[DFT-PBEsol] Fe5In (space group P-3m1): bulk elastic modulus = 165 GPa
[DFT-r2SCAN] PbSi₄C₅ (space group I4̄): bulk elastic modulus = 198 GPa
[DFT-HSE06] TiNbGa6 (space group P4/mmm): bulk elastic modulus = 125 GPa
[MACE-MPA-0 (machine-learned potential)] Ti₂PtAu (space group Cmmm): bulk elastic modulus = 168 GPa
[DFT-PBEsol] Ti₃Al₅ (space group Fmm2): bulk elastic modulus = 105 GPa
[PET-OMAD-S (machine-learned potential)] NaSrP (space group P6̄2m): bulk elastic modulus = 38 GPa
[DFT-PBEsol] Ag2Ga2GeO6 (space group C2/m): bulk elastic modulus = 121 GPa
[DFT-PBEsol] Sr₂PtSe (space group R3̄m): bulk elastic modulus = 47 GPa
[SevenNet-0 (machine-learned potential)] KSrNb₂O₆ (space group P4/mmm): bulk elastic modulus = 170 GPa
[DFT-PBEsol] ordered K₁.₅Rb₀.₅GeAs₂ (space group Cm): bulk elastic modulus = 21 GPa
[DFT-PBEsol] MgSi₂O₅ (space group Cmcm) (remark: doubtful: two programs disagree under PBEsol): bulk elastic modulus = 173 GPa
[DFT-PBEsol] FePdCu₂ (space group P4mm): bulk elastic modulus = 178 GPa
[DFT-HSE06] ZrAuCuIn (space group F4̄3m): bulk elastic modulus = 130 GPa
[DFT (LDA)] Hf₃ZrO (space group Pm3̄m): bulk elastic modulus = 155 GPa
[DFT-PBEsol] Rb₂AuI (space group R3̄m): bulk elastic modulus = 11 GPa
[DFT-PBEsol] MnZrF₆ (space group R3̄): bulk elastic modulus = 26 GPa
[DFT-PBEsol] Ca₄Te₃O (space group Pm3̄m): bulk elastic modulus = 45 GPa
[PET-OMat-S+D3(BJ) (machine-learned potential)] LuAgS₂ (space group C2): bulk elastic modulus = 75 GPa
[DFT (LDA)] LiAuTe (space group F-43m): bulk elastic modulus = 68 GPa
[DFT-HSE06] Sc₂TaAsO₈ (space group Cmmm): bulk elastic modulus = 209 GPa
[DFT-PBEsol] RbAuH₂I₄ (space group I222): bulk elastic modulus = 11 GPa
[PET-OMAD-S (machine-learned potential)] Cu2TlInSe4 (space group I-4): bulk elastic modulus = 57 GPa
[DFT-PBEsol] Mg₃Y₂O₆ (space group R3m): bulk elastic modulus = 116 GPa
[DFT-PBEsol] ordered MoGe₀.₅Si₁.₅ (space group P4/nmm): bulk elastic modulus = 210 GPa